Crystal	Method	Remark	Result
single Mg adatom on the Rh(110) surface	transition-state theory on PBEsol	the same calculation in r2SCAN+rVV10 missed its lab check on barriers	surface-diffusion hop rate per path, lowest-barrier direction, 25 °C 1.7e+08 s⁻¹; surface-diffusion hop rate per path, lowest-barrier direction, 100 °C 1.2e+09 s⁻¹; surface-diffusion hop rate per path, lowest-barrier direction, 250 °C 1.1e+10 s⁻¹; surface-diffusion hop rate per path, lowest-barrier direction, 400 °C 3.7e+10 s⁻¹
a single Pd adatom on bare α-quartz SiO2(0001), closed by siloxane bridges	transition-state theory on rev-vdW-DF2 with r2SCAN+rVV10's prefactor	the same calculation in r2SCAN+rVV10 missed its lab check on barriers; only a scale, as the barrier is under 3 kT	surface-diffusion hop rate per path, lowest-barrier direction, 25 °C 9e+10 s⁻¹; surface-diffusion hop rate per path, lowest-barrier direction, 100 °C 1.5e+11 s⁻¹; surface-diffusion hop rate per path, lowest-barrier direction, 250 °C 2.6e+11 s⁻¹; surface-diffusion hop rate per path, lowest-barrier direction, 400 °C 3.6e+11 s⁻¹
single Hf atom adsorbed on clean TaC(100)	transition-state theory on rev-vdW-DF2 with r2SCAN+rVV10's prefactor	the same calculation in r2SCAN+rVV10 missed its lab check on barriers	surface-diffusion hop rate per path, lowest-barrier direction, 25 °C 9e+09 s⁻¹; surface-diffusion hop rate per path, lowest-barrier direction, 100 °C 2.3e+10 s⁻¹
one Ta adatom on strained Co(0001) (ε_xx = ε_yy = +3%)	transition-state theory on RPBE	not checked against measurements	surface-diffusion hop rate per path, lowest-barrier direction, 25 °C 1.7e+07 s⁻¹; surface-diffusion hop rate per path, lowest-barrier direction, 100 °C 1.8e+08 s⁻¹; surface-diffusion hop rate per path, lowest-barrier direction, 250 °C 2.7e+09 s⁻¹; surface-diffusion hop rate per path, lowest-barrier direction, 400 °C 1.2e+10 s⁻¹
single Na adatom on Si(100)-(2×1):H (1 H per Si dimer atom)	transition-state theory on rev-vdW-DF2 with r2SCAN+rVV10's prefactor	the same calculation in r2SCAN+rVV10 missed its lab check on barriers; only a scale, as the barrier is under 3 kT	surface-diffusion hop rate per path, lowest-barrier direction, 250 °C 9.3e+10 s⁻¹; surface-diffusion hop rate per path, lowest-barrier direction, 400 °C 1.5e+11 s⁻¹
a single O adatom on bare wurtzite ZnO(10-10)	transition-state theory on HSE06//r2SCAN+rVV10 with r2SCAN+rVV10's prefactor	the same calculation in r2SCAN+rVV10 missed its lab check on barriers; assumes that the spin changes freely along the path; the prefactor is assumed, and may be tenfold off	surface-diffusion hop rate per path, lowest-barrier direction, 25 °C 6.5 s⁻¹; surface-diffusion hop rate per path, lowest-barrier direction, 100 °C 2400 s⁻¹; surface-diffusion hop rate per path, lowest-barrier direction, 250 °C 2.1e+06 s⁻¹; surface-diffusion hop rate per path, lowest-barrier direction, 400 °C 9.3e+07 s⁻¹
one Ag adatom on strained Ti(0001) (ε_xx = ε_yy = +3%)	transition-state theory on RPBE with PBEsol's prefactor	not checked against measurements; only a scale, as the barrier is under 3 kT	surface-diffusion hop rate per path, lowest-barrier direction, 25 °C 3e+11 s⁻¹; surface-diffusion hop rate per path, lowest-barrier direction, 100 °C 4.2e+11 s⁻¹; surface-diffusion hop rate per path, lowest-barrier direction, 250 °C 6.2e+11 s⁻¹; surface-diffusion hop rate per path, lowest-barrier direction, 400 °C 7.7e+11 s⁻¹
single silver adatom on ruthenium (0001) subjected to 1.5% in-plane biaxial compression	transition-state theory on r2SCAN+rVV10	not checked against measurements; the program warned about an electronic state; only a scale, as the barrier is under 3 kT	surface-diffusion hop rate per path, lowest-barrier direction, 25 °C 8.8e+10 s⁻¹; surface-diffusion hop rate per path, lowest-barrier direction, 100 °C 1.5e+11 s⁻¹; surface-diffusion hop rate per path, lowest-barrier direction, 250 °C 2.6e+11 s⁻¹; surface-diffusion hop rate per path, lowest-barrier direction, 400 °C 3.6e+11 s⁻¹
one Ag adatom on strained Pt(111) (ε_xx = ε_yy = +3%)	transition-state theory on RPBE with PBEsol's prefactor	not checked against measurements	surface-diffusion hop rate per path, lowest-barrier direction, 25 °C 1.8e+10 s⁻¹; surface-diffusion hop rate per path, lowest-barrier direction, 100 °C 4.6e+10 s⁻¹
a single Na adatom on 4H-SiC(0001), with one H on each top Si atom	transition-state theory on PBEsol with r2SCAN+rVV10's prefactor	the same calculation in r2SCAN+rVV10 missed its lab check on barriers	surface-diffusion hop rate per path, lowest-barrier direction, 25 °C 6.4e+10 s⁻¹
a single Mn adatom on Au(111)	transition-state theory on RPBE with r2SCAN+rVV10's prefactor	the same calculation in r2SCAN+rVV10 missed its lab check on barriers; only a scale, as the barrier is under 3 kT	surface-diffusion hop rate per path, lowest-barrier direction, 25 °C 3.2e+11 s⁻¹; surface-diffusion hop rate per path, lowest-barrier direction, 100 °C 4.7e+11 s⁻¹; surface-diffusion hop rate per path, lowest-barrier direction, 250 °C 7.5e+11 s⁻¹; surface-diffusion hop rate per path, lowest-barrier direction, 400 °C 9.7e+11 s⁻¹
single W adatom on Cu(100) with 0.25 ML Pd substituted into the top layer	transition-state theory on RPBE with r2SCAN+rVV10's prefactor	not checked against measurements; functionals disagree on its spin; the added element's arrangement is assumed	surface-diffusion hop rate per path, lowest-barrier direction, 25 °C 1.4 s⁻¹; surface-diffusion hop rate per path, lowest-barrier direction, 100 °C 420 s⁻¹; surface-diffusion hop rate per path, lowest-barrier direction, 250 °C 280000 s⁻¹; surface-diffusion hop rate per path, lowest-barrier direction, 400 °C 1e+07 s⁻¹
a single Zn adatom on bare α-Al2O3(0001)	transition-state theory on r2SCAN+rVV10	this method missed its lab check on barriers	surface-diffusion hop rate per path, lowest-barrier direction, 25 °C 9.5e+10 s⁻¹
single Al adatom on the W(211) surface	transition-state theory on PBEsol	the same calculation in r2SCAN+rVV10 missed its lab check on barriers	surface-diffusion hop rate per path, lowest-barrier direction, 25 °C 83000 s⁻¹; surface-diffusion hop rate per path, lowest-barrier direction, 100 °C 3e+06 s⁻¹; surface-diffusion hop rate per path, lowest-barrier direction, 250 °C 1.7e+08 s⁻¹; surface-diffusion hop rate per path, lowest-barrier direction, 400 °C 1.7e+09 s⁻¹
a single Mn adatom on Ag(111) under 3% of biaxial compression	transition-state theory on r2SCAN+rVV10	not checked against measurements; only a scale, as the barrier is under 3 kT	surface-diffusion hop rate per path, lowest-barrier direction, 25 °C 3.5e+11 s⁻¹; surface-diffusion hop rate per path, lowest-barrier direction, 100 °C 4.7e+11 s⁻¹; surface-diffusion hop rate per path, lowest-barrier direction, 250 °C 6.6e+11 s⁻¹; surface-diffusion hop rate per path, lowest-barrier direction, 400 °C 8e+11 s⁻¹
single gold adatom on molybdenum (110) subjected to 3% in-plane biaxial compression	transition-state theory on RPBE with r2SCAN+rVV10's prefactor	not checked against measurements; only a scale, as the barrier is under 3 kT	surface-diffusion hop rate per path, lowest-barrier direction, 400 °C 2.4e+10 s⁻¹